Simulation summary

Formula	Space group	System	Theory	Remark	Result
Mg ad-cluster of 5 atoms on Pt(111)	-	minimum-energy surface-parallel geometry	r2SCAN+rVV10	the program warned about an electronic state	shortest Mg-Mg bond length in the cluster 3.20 Å; d_min to surface Pt 2.52 Å; total Bader charge of the cluster 6.28 e; total Hirshfeld spin moment of the cluster 0.0 Bohr magnetons; energy to detach the cluster from the support with its shape held frozen (positive if bound) 15.08 eV
Ge(111) terminated with one H per outermost Ge atom	-	etch step (*Ge)3GeBr + HCl(g) → (*Ge)2GeBrCl + *GeH (HCl breaking the Ge-Ge back bond), surface unit cell of 1.25 nm²	r2SCAN+rVV10	-	r(Ge-Cl) at the TS, bond formed 3.12 Å; r(Ge-H) at the TS, bond formed 1.77 Å; Cl-H separation at the saddle point (bond broken in the reaction) 2.05 Å; r‡(Ge-Ge), bond cleaved in the reaction 2.96 Å; lower bound on the imaginary-mode wavenumber of the transition state 415 cm^-1
ZrSiO4 (zirconium orthosilicate)	#141	migration of the Ca interstitial, path: the lowest for long-range travel along one line, charge +2	PBEsol	not checked against measurements	lowest eigenvalue of the saddle-point elastic dipole tensor relative to the orientation-averaged ground state (positive for lattice expansion) -2.8 eV; middle principal value of the elastic dipole difference between the transition state and the orientational average of the ground state, positive for expansion -1.0 eV; max. principal value of the migration dipole tensor, transition state minus orientational average of the ground state (> 0 for expansion) 1.4 eV
gas-phase protolysis Sc(acac)3 + CH3OH → Sc(CH3O)(acac)2 + Hacac	-	Hacac: acetylacetone (enol), acac: acetylacetonate	ωB97X-D3(BJ)	-	length of the newly formed H–O bond in the second product 1.01 Å; H-O Mayer BO (bond formed, product 2) 0.86
SiH2I2* → SiHI2* + H* on Cl-precovered, Si-terminated TaSi2(10-12) (9.2 Cl/nm²)	-	1.53 nm² surface supercell	rev-vdW-DF2	this method missed its lab check on clean surfaces' barriers; the layer has a lower arrangement that the search missed; the surface itself rearranges; counts from the reactant's rearranged layer; the top may be too high, as its layer is in a higher form than the reactant's; may include a further rebuilding of the surface; the layer is metastable; it binds differently on the clean surface; the clean surface's value is doubtful	E_TS(covered) − E_TS(clean), both relative to the gas phase 2.75 eV
Rh(Me-amd)(CO)2 adsorbed on Rh(111) precovered with 1.9 Me-amd per nm²	-	1.57 nm² cell, Me-amd: N,N'-dimethylacetamidinate	r2SCAN+rVV10//rev-vdW-DF2	the same calculation in rev-vdW-DF2 missed its lab check on clean surfaces; the slab's lower magnetic state isn't used	adsorbate binding energy (negative = attractive) -4.01 eV
homogeneous gas reaction in which YCl3 and SiH2Cl2 swap ligands to yield YHCl2 and SiHCl3	-	-	CCSD(T)//ωB97X-D3(BJ)	not checked against measurements	enthalpy of reaction at 298 K 142.0 kJ mol⁻¹
the gas-phase dissociation NiF(iPr-amd) → Ni(iPr-amd) + F	-	iPr-amd: N,N'-diisopropylacetamidinato	B2GP-PLYP-D3(BJ)//ωB97X-D3(BJ)	not checked against measurements	BDE(0 K) 4.57 eV
4H-silicon carbide	-	defect pair of substitutional B on the Si site and substitutional S on the C site, 4H polytype, charge 0, spin 1/2, on the hexagonal site of C and the hexagonal site of Si, about Cs symmetry, nucleus: C with 4 Si at 1.84 to 1.89 Å, 1.84 Å from the atom with the most spin	DD-PBE0 on HSE06 geometries	the cell is far too small for this state; sensitive to the k-mesh; rough, as it's sensitive to the k-mesh	isotropic HFCC for ¹³C 38.2 MHz; dipolar ¹³C hyperfine coupling constant T (A∥ = a_iso + 2T) -0.51 MHz
H_i close to the Si(001)–Si2N2O boundary	-	0.5 Å into the Si from interface 1, bonded to 1 Si at charge +1, bonded to 1 Si at charge -1	r2SCAN	one site in one model; a metastable level in HSE06; not converged with the cell's size; the same calculation in HSE06 missed its lab check	thermodynamic transition level ε(0/-1) relative to the Si valence band maximum 0.27 eV
decomposition of CH3CHCH* into CH2CHCH* and H* over Ni/Si-terminated NiSi(010) (lattice constants ordered b < a < c)	-	-	rev-vdW-DF2	not checked against measurements	reaction energy at infinite separation of the adsorbed species -0.14 eV
alpha-AlF3 (01-12), 5-fold coordinated site	-	ligand transfer F* + SiCl2(CH3)2 → Cl* + SiFCl(CH3)2, which hands Cl to a top Al atom (originally bonded to 5 F), surface unit cell of 1.92 nm²	r2SCAN+rVV10	not checked against measurements	relative energy of the most stable bound configuration found, referenced to the separated reactants -1.72 eV
a-InGaZnO (In:Ga:Zn = 5:1:6)	-	O atom (bonded to 2 In and 2 Zn; 3.17 Å from the defect) at an O vacancy holding one H (charge -1; as H on metal; the missing O was bonded to 2 In and 2 Zn; nearest metals Zn at 2.0 Å, In at 2.0 Å, Zn at 2.2 Å, In at 2.4 Å and Zn at 3.1 Å)	r2SCAN	such values missed their lab check; a learned potential made the glass; it may ionize in a larger cell; metals trap two of the electrons, and in HSE06 such forms are almost never as stable as charge +1	NQCC C_Q for ¹⁷O -2.21 MHz; quadrupole asymmetry parameter η 0.32
α-cristobalite SiO2(101) with 4.9 single silanols per nm²	-	reaction O-Ga(NMe2)2* + NH3 → O-Ga(NH2)(NMe2)* + HNMe2 (co-reactant's ligand exchange; following O-H* + Ga(NMe2)3 → O-Ga(NMe2)2* + HNMe2; the grafted Ga is bonded to one O and one OH of the surface), 1.63 nm² cell	rev-vdW-DF2//r2SCAN+rVV10	not checked against measurements	ΔE from infinitely separated reactants to infinitely separated products 0.50 eV; overall reaction energy at the most favourable site found (isolated reactants → isolated products) 0.04 eV; reaction energy from isolated reactants to adsorbed products (before desorption) -0.83 eV; energy change on desorption of the product molecule (adsorbed → gas) 1.34 eV
amorphous gallium zinc oxide with an atomic Ga:Zn ratio of 5:1	-	O atom (bonded to 2 Ga and 1 Zn; 2.94 Å from the defect) at an O vacancy (charge +2; the missing O was bonded to 2 Ga and 1 Zn; nearest metals Ga at 2.1 Å, Ga at 2.5 Å, Zn at 2.6 Å, Ga at 2.9 Å and Ga at 3.3 Å)	r2SCAN	not checked against measurements; a learned potential made the glass; includes a lasting rearrangement of the glass; without the cell's charged background, about 0.2 eV higher per unit of positive charge; with the core hole its sign may differ	initial-state ΔBE(O 1s) vs. the O mean in the defect-free film 0.14 eV; initial-state chemical shift of the O 1s XPS binding energy from the same atom's defect-free value 0.28 eV
interstitial H near the interface of orthorhombic Hf0.5Zr0.5O2(100) on amorphous Al2O3	-	3.5 Å into the amorphous Al2O3 from interface 1, bonded to 1 O at charge +1, bonded to 2 Al at charge -1, Fermi level at the VBM of orthorhombic Hf0.5Zr0.5O2, against H2 molecules	r2SCAN	one site in one model; its depth differs with its charge; not checked against measurements	formation energy (q = +1) -2.39 eV
Au (gold)	#225	defect pair of a H interstitial defect and a monovacancy	LAK + defect scattering theory	-	dρ_0/dc (c → 0) 3.91 μΩ cm per at.%
the reaction AlHF2* → AlHF* + F* on Ir(111)	-	-	r2SCAN+rVV10//rev-vdW-DF2	the same calculation in rev-vdW-DF2 missed its lab check; no saddle was found on the path; the top lies below the separated reactants or products	peak energy of the proposed reaction pathway with respect to the gaseous reactant -2.01 eV
amorphous SiO_x (x = 1.75) in a supercell of composition Si40O70	-	reaction Si-O + HBr → Si-Br + H-O of one molecule with one Si-O bond, one representative site, d(Si–O) = 1.63 Å, ∠Si–O–Si = 137°, attacked Si bound to 4 O, leaving O to 2 Si	r2SCAN on r2SCAN+rVV10 geometries	not checked against measurements; the glass is a bond-switching model	reactant complex energy with respect to the isolated molecule and the empty glass 0.18 eV
Pca2₁ ZrO2 with La on 6.25% and Ta on 6.25% of the cation sites	-	(001) thin film, in-plane biaxial strain 0%, one Zr28La2Ta2O64 quasirandom supercell, homogeneous ferroelectric switching along the Pbcm path in which O²⁻ penetrates the cation planes	r2SCAN+rVV10	-	mean displacement of the anion sublattice relative to the cation sublattice 0.722 Å; effective charge per anion over the polarization reversal path -2.02 e
polar Pca2₁ phase of ZrO2 with 6.25 cat.% La and compensating vacancies on 1.56% of O sites	-	(001) thin film, in-plane biaxial strain -1%, one Zr30La2O63 quasirandom supercell, homogeneous ferroelectric switching along the Pbcm path in which O²⁻ penetrates the cation planes	r2SCAN	the same calculation in r2SCAN+rVV10 missed its lab check; real films switch at far lower fields	theoretical intrinsic coercivity from the steepest slope of the polarization-reversal path, forward 15.2 MV/cm; intrinsic coercive field from the maximum slope of the switching path, backward 14.4 MV/cm
a single W adatom on Cu(111) with Pb in a quarter of its top layer	-	-	PBEsol	not checked against measurements; the adatom is metastable, as it's lower once it enters or rearranges the surface; functionals disagree on its spin; the added element's arrangement is assumed	lowest-barrier direction's hop activation energy 0.913 eV; barrier for replacement of a surface-layer atom by the adatom (exchange process) 1.128 eV
(2×1)-reconstructed Si(100) surface with each dimer atom capped by one F	-	Zr atom (bonded to 4 Cl, and to 2 F of the surface) of intact adsorbed ZrCl4, 0.85 nm⁻² coverage	r2SCAN on r2SCAN+rVV10 geometries	at best metastable, as a reacted form is lower; less sure, as electrons probably drifted into a level that the hole pulls down	Bader charge on core-ionised Zr, counting the hole's positive charge 2.28 e; gain in QTAIM electron population of the adsorbate due to the core hole (exaggerates the charge transfer) 0.19
SiH3-SiH3 + F⁻ in water, Si-Si bond cleavage (cluster model of silicon)	-	no added explicit waters, c(etchant) = 1 mol dm⁻³, via an associative pathway	LC-ωPBE-D3(BJ)/SMD//B3LYP-D4	this method missed its lab check; with so few waters the separated reactants lie too high, so the etchant seems too reactive	ΔG_RC relative to isolated reactants (T = 25 °C) 13.6 kJ mol⁻¹; first transition-state free energy referenced to the reactants at infinite separation (silicon–fluorine bond formation, 25 °C) 21.0 kJ mol⁻¹; G(adduct intermediate) − G(separated reactants) at 25 °C -14.5 kJ mol⁻¹; G_rel of the product complex (25 °C, reference: infinitely separated reactants) 35.6 kJ mol⁻¹
monoclinic gallium(III) oxide	-	defect pair of substitutional Zr on the Ga site and an O vacancy, Ga site: 6-fold O coordination, mean distance 2.00 Å, O site: 3-fold Ga coordination, mean distance 1.87 Å, net moment 1 μB (q = +2) and 0 μB (q = +1), metastable geometry for q = +2	r2SCAN	one charge is never the lowest (negative U); the pair isn't bound at some charges; such energies were too low in their lab check	vertical emission energy for radiative capture of an electron by the defect in charge state +2 0.99 eV
aqueous cleavage of the Si-O bond of Si(OSiH3)2(O⁻)-OSiH3 (a cluster model of SiO2 in an alkali) by acid hydrolysis with H3O⁺	-	3 additional explicit H₂O, etchant at 1 mol L⁻¹, associative reaction path	PBE0-D3(BJ)/SMD//B3LYP-D4	this method missed its lab check; in ωB97M-V/SMD it lies below a neighboring minimum, so is no barrier from that side	first transition-state free energy referenced to the reactants at infinite separation (silicon–oxygen bond formation, 25 °C) -9.2 kJ mol⁻¹; G_rel of the 2nd TS (H transfer, 25 °C, reference: reactants at infinite separation) 4.6 kJ mol⁻¹; TS3 free energy referenced to the free reactants (H transfer, 25 °C) 2.4 kJ mol⁻¹
Al (aluminum)	#225	tungsten replacing aluminum at the 60-degree (1/2)⟨110⟩ dislocation, b = 1/2⟨110⟩, ξ ∥ ⟨110⟩, (111) glide plane, defect repeated periodically every 8.5 Å along the line	PBEsol	-	W nearest-neighbour distance in bulk 2.77 Å; Lowdin charge of W, bulk 0.05 e
the reaction Si3H8* + F* → SiH3SiH2SiH2* + HF* on Si-terminated HfSi(210) (axes b < c < a)	-	-	r2SCAN+rVV10//rev-vdW-DF2	the same calculation in rev-vdW-DF2 missed its lab check; an adsorbate has partly split; the barrier may be too low, as DFT didn't follow the whole path	E_act vs. separately adsorbed reactants 1.96 eV
AlP (F-43m) with Si on 6.25% of the P sites (1.5×10²¹ cm⁻³)	-	periodic array of neutral dopants, at the undoped r2SCAN lattice, no spin-orbit coupling	r2SCAN	not checked against measurements; its carriers are neither clearly free nor bound; the valence band edge is ill-defined	change in energy with doping of the lowest level arising from valence band edge splitting -0.393 eV; spectral weight in the lowest-energy level arising from valence band edge splitting 30 %; doping-induced shift of the second-lowest sublevel of the split valence band edge 0.400 eV; spectral weight w of the second-lowest-lying state split from the VB edge 68 %
Sn diffusion along the Σ7 (21-30)[0001] symmetric tilt grain boundary in hcp Ru	-	-	RPBE	the same calculation in r2SCAN missed its lab check	Arrhenius activation energy for diffusion along [0001], including any point-defect formation term 3.15 eV; Arrhenius activation energy for diffusion along [4-510], including any point-defect formation term 4.06 eV; change in diffusion activation energy from bulk to boundary (direction of lowest activation energy) -1.29 eV; difference between grain-boundary and bulk activation energies plus segregation energy (lowest-barrier direction) -2.80 eV
fluorine adatom on a free-standing trigonal-prismatic (2H) WTe2 monolayer	-	-	dielectric-dependent range-separated hybrid r2SCAN	one charge is never the lowest in HSE06 (negative U); such values missed their lab check	(+1/0) donor level above the valence band 0.59 eV; donor ionization energy (+1/0) 1.31 eV; (+1/0) transition level referenced to vacuum -4.61 eV; acceptor ionization energy (0/−1) 0.70 eV; (0/−1) acceptor level below the conduction band 1.21 eV; (0/-1) transition level referenced to vacuum -4.51 eV
amorphous In-Zn oxide (In:Zn = 1:3)	-	O atom (bonded to 4 Zn; to 1 In and 3 Zn without the defect; 3.93 Å from the defect) at an O vacancy holding one H (charge -1; as H on metal; the missing O was bonded to 2 In and 2 Zn; nearest metals Zn at 2.1 Å, In at 2.2 Å, In at 2.3 Å, Zn at 2.8 Å and Zn at 3.0 Å)	HSE06 on r2SCAN geometries	such values missed their lab check; a learned potential made the glass; it may ionize in a larger cell; metals trap two of the electrons, and in HSE06 such forms are almost never as stable as charge +1	NQCC C_Q for ¹⁷O -2.54 MHz